DFT results

With r2SCAN+SOC, we obtain for tetragonal YAg₃Ge in P4mm an atomic volume of 20.4 Å³/atom.
With MACE-MPA-0 (machine-learned potential), we obtain for Ti3Ru3C2N4 in P3m1 a lowest zone-centre optic mode frequency (negative when imaginary) of -86.35 cm^-1.
Calculations on rhombohedral SnGe₃S₂Se₂ in R3m (-1.5% (0001) biaxial strain) with DFT (LDA) yield an atomic volume of 21.0 Å³/atom.
With DFT-PBEsol, we obtain for zinc-blende SiGe in F-43m an orientation-averaged phonon thermal conductivity at 300 K of 113.5 W/(m K) and an average lattice thermal conductivity of the isotopically pure crystal at 300 K of 155.8 W/(m K).